According to r2SCAN on HSE06 geometries, a Bi substitutional on Al in alpha-alumina (R3̄c) (charge +1, spin 1/2, about C3 symmetry, nucleus: O with 4 Al at 1.83 to 2.00 Å, 4.2 Å from the atom with the most spin, mean of 3 alike) (remark: the sign means little, as η is near 1) has a ¹⁷O CQ of -2.01 MHz.
At the PBEsol on HSE06 geometries level, a Sc substitutional on Hf in HfO₂ (hafnium oxide) (Pca2₁) (charge 0, spin 1/2, about C1 symmetry, nucleus: O with 2 Hf at 2.02 to 2.11 Å and 1 Sc at 2.16 Å, 2.68 Å from the atom with the most spin) (remark: a lower, rearranged state exists; the electron may be partly the host's own; the sign means little, as η is near 1) shows a ¹⁷O CQ of -0.55 MHz.
According to r2SCAN on HSE06 geometries, a pair made of a N substitutional on O and a Fe substitutional on Ga in β-gallium oxide (charge +1, spin 5/2, on the Ga site with 6 O at a mean 2.00 Å and the O site with 3 Ga at a mean 1.87 Å, about Cs symmetry, nucleus: O with 2 Ga at 1.83 to 1.95 Å and 1 Fe at 1.94 Å, 1.94 Å from the atom with the most spin, mean of 2 alike) has a ¹⁷O CQ of 3.75 MHz and a Voronoi atomic spin population ρ of 0.166 electrons.
At the r2SCAN on HSE06 geometries level, a pair made of Na at an interstitial site and a S substitutional on O in low quartz (silica) (charge 0, spin 1/2, about C1 symmetry, nucleus: O with 2 Si at 1.59 to 1.69 Å, 1.69 Å from the atom with the most spin) shows a ¹⁷O CQ of -4.83 MHz and a Voronoi atomic spin population ρ of 0.091 electrons.
At the r2SCAN on HSE06 geometries level, Cr on Zr's site in monoclinic ZrO2 (P21/c) (charge -2, spin 2, about C1 symmetry, nucleus: O with 2 Zr at 1.96 to 1.97 Å, 2.66 Å from the atom with the most spin) shows a ¹⁷O CQ of 0.97 MHz and a Voronoi atomic spin population ρ of 0.024 electrons.